DFT results

Be2ZnCd2SSe4 (Cm) / HSE06 / volume 21.9 Å³/atom
ordered Hg₂NI₀.₂₅Cl₀.₇₅ (No. 164) / SOGGA / volume 26.7 Å³/atom
Hg3ZnTe4 (R3m) / PBEsol / volume 32.8 Å³/atom
Ru₃Cr (No. 194) / MACE-MPA-0 (machine-learned potential) / volume 13.5 Å³/atom